First-principles data

arsenic vacancy near the interface between Al$_{2}$O$_{3}$ and Ga-terminated GaAs(001), interface 1 (cation-terminated upper (001) face of GaAs under Al$_{2}$O$_{3}$), 1.7 Å into GaAs by r2SCAN (remark: one site in one model; a metastable level in HSE06; the defect moves or rebonds away from this site; includes a wider rearrangement of the stack; the same calculation in HSE06 missed its lab check) => E$_{t}$ − E$_{v}$ (0/-1), GaAs 0.66 eV